* the aqueous cleavage of the Si-O bond of Si(OSiH3)3-OH (a cluster model of SiO2) by two HF, 3 further explicit waters, etchant at 1 mol/L, its parts already together, associative path: LC-ωPBE-D3(BJ)/SMD//B3LYP-D4 (remark: this method missed its lab check; the change with temperature is unreliable) log10 of the Eyring rate per bond in s⁻¹ (80 °C, 1 mol/L of preassociated etchant) 0.5
* amorphous silicon oxycarbide with 9% C and no H (modelled as Si42C10O64), reaction Si-C + H2 → Si-H + H-C of one molecule with one Si-C bond, at the bond with the lowest transition state found: PBE0-D3(BJ) on r2SCAN+rVV10 geometries (remark: barely checked against measurements; the glass is a bond-switching model; probably about 0.2 eV too low, to judge by coupled cluster on molecules) activation barrier (from the molecule's lowest state beside the bond) 1.57 eV
* gas-phase reaction P(OiPr)3 + H2O → P(OH)(OiPr)2 + iPrOH: transition-state theory on PBE0-D3(BJ) (remark: not checked against measurements; the barrier from the reactants' complex may be much higher) log10 of the rate per molecule in s⁻¹ under 100 Pa of the co-reactant (200 °C) -15.9, log10 of the rate per molecule in s⁻¹ under 100 Pa of the co-reactant (300 °C) -12.8, log10 of the rate per molecule in s⁻¹ under 100 Pa of the co-reactant (400 °C) -10.6
* crystalline InGaZnO$_{4}$ (R3m) at a substitutional Ti doping level of 3.1×10²¹/cm³ (In-site fraction 25%), host crystal with unmixed Ga and Zn layers at its undoped r2SCAN lattice constants, regularly spaced neutral dopants, without spin-orbit effects: LAK on r2SCAN geometries (remark: the same calculation in HSE06 missed its lab check; dopant states pin the Fermi level, so the carrier count is an estimate) Fermi level above the valence band edge 2.800 eV, rise of the absorption edge 0.822 eV
* thermal ALD of CoAl on Al/Co-terminated CoAl(110) from Co(CH2CHCH2)(CO)3, then Al(N(CH3)2)3, then H2, doses: 10 Pa for 2 s then 100 Pa for 10 s then 100 Pa for 10 s, with 5 s purges: a mean-field microkinetic model on optB88-vdW//rev-vdW-DF2 (worse than guessing on published processes) (remark: this model missed its lab check; growth from the precursor alone may be false; the model has no sink for the precursor's carbon, so any that stays limits growth; unlimited, CVD-like growth from an endless supply of gas, off the film's composition, with solid C favoured) net Al growth per cycle (400 °C) 15 atoms/nm², net Co growth per cycle (400 °C) 4.8 atoms/nm²
* hydroxylated ($\bar{1}$11) face of monoclinic-phase ZrO$_{2}$ with bridge-bonded OH at an areal density of 4.5 nm⁻², band of the O-H stretch of OH bonded to two Zr (the lower in wavenumber of 2 such; one mode per cell) at the reacting site after the step O-H* + HfCl4 → O-HfCl3* + HCl, computational cell 1.3 nm² in area: rev-vdW-DF2 (remark: not checked against measurements; the product may have lower forms) infrared intensity (per cell, field normal to the surface) 20 km/mol
* H2O impurity (one molecule, intact or as two OH) in amorphous 2:1:3 In-Ga-Zn oxide, mean over sites next to voids: DFT (r2SCAN) (remark: a learned potential made the glass; not checked against measurements, and a related check on crystals missed) energy as two hydroxyls less that as the whole molecule -0.79 eV
* ZnGaInO$_{4}$ (P2/m), nearest-neighbor $\mathrm{W_{In}}$–$\mathrm{V_{Zn}}$ pair, row-ordered Ga/Zn, charge state +2, S = 1/2, In site with 6 O neighbors at an average distance of 2.19 Å, approximately C1 symmetry: hybrid DFT (HSE06) (remark: not fully relaxed) net spin on all the Ga atoms -0.02 electrons, net spin on all the In atoms 0.00 electrons, net spin on all the O atoms 1.01 electrons, net spin on all the W atoms 0.00 electrons, net spin on all the Zn atoms 0.00 electrons
* AuAl2 (Fm-3m), slip by 1/2[1-10] on (111), between atomic planes 1.74 Å apart: PBEsol on r2SCAN geometries (remark: not checked against measurements) unstable stacking fault energy (relaxed only along the normal) 1314 mJ/m²
* amorphous mixed oxide of indium, gallium and zinc in the atomic proportions 1:1:2, O atom (bonded to 1 In, 1 Ga and 2 Zn; 3.70 Å from the defect) at interstitial H (charge +1; as a hydroxyl; nearest metals Ga at 2.4 Å, Zn at 2.6 Å, Zn at 2.8 Å, Ga at 2.8 Å and In at 3.0 Å): DFT (r2SCAN) (remark: not checked against measurements; a learned potential made the glass; without the cell's charged background, about 0.2 eV higher per unit of positive charge; with the core hole its sign may differ) initial-state O 1s binding-energy shift (relative to its element's mean in the defect-free film) 0.35 eV, initial-state O 1s binding-energy shift (relative to the same atom without the defect) 0.24 eV
* the aqueous cleavage of the Ge-H bond of GeH(SiH3)2-H (a cluster model of SiGe) by HF, 3 further explicit waters, etchant at 1 mol/L, direct path with no adduct: r2SCAN-D4/SMD//B3LYP-D4 (remark: this method missed its lab check) Gibbs energy of the reactant complex relative to the separated reactants (25 °C) 30.2 kJ/mol, Gibbs energy of the transition state relative to the separated reactants (Ge-F forms, Ge-H breaks and 4 H transfers, 25 °C) 130.9 kJ/mol, Gibbs energy of the product complex relative to the separated reactants (25 °C) 26.0 kJ/mol
* slab model of the tetragonal HfO$_{2}$ (112) surface (P42/nmc, free-standing, 8 cation layers), H$_{2}$O adsorbed on both surfaces at 1 per 36 Å² each, indexed to lattice parameters 3.6, 3.6 and 5.2 Å: r2SCAN+rVV10 (remark: not checked against measurements; it may have no barrier to the lower form; sensitive to the arrangement of H; only metastable) change from the bulk in the spacing between cation layers 7 and 8 (counted from the face with the higher vacuum level) -8.3 %
* free-standing GeO$_{2}$(001) (α-PbO$_{2}$-type parent phase, Pbcn, No. 60, thickness of 5 cation layers), bare slab, Miller indices for a 4.3 × 5.3 × 4.8 Å cell: r2SCAN+rVV10 (remark: not checked against measurements) mean cation Bader charge in cation layer 1 (counted from the surface, mean of both faces) 2.46 e, mean cation Bader charge in cation layer 2 (counted from the surface, mean of both faces) 2.58 e, mean cation Bader charge in cation layer 3 (counted from the surface, mean of both faces) 2.58 e
* clean ruthenium (0001) surface, H2O adsorbed on a full inhibitor layer of butylphosphonic acid (bound by BuPO3H2 → PC4H10O3* + ½ H2; 5.7 per nm²), 1.57 nm² slab cell, gas phase at 10 Pa: transition-state theory on r2SCAN+rVV10 (remark: this method missed its lab check on layers' densities and losses; includes a rearrangement of the surface) log10 of the equilibrium fractional coverage by the intact molecule, ignoring reactions (250 °C) -7.7
* single Cu atom on Se-deficient freestanding monolayer 1T-PtSe$_{2}$, one Se atom removed from the top surface, at the site where it settles coming from above, 47 atoms per repeat unit of the sheet: HSE06+rVV10 on r2SCAN+rVV10 geometries highest filled level relative to the vacuum (on the atom's side) -5.23 eV, lowest empty level relative to the vacuum (on the atom's side) -4.60 eV
* the gas-phase ion-pair formation e⁻ + WO(NH2) → W(NH2)⁺ + O⁻ + e⁻: CCSD(T)//ωB97X-D3(BJ) (remark: not checked against measurements) thermochemical threshold energy at 0 K 12.87 eV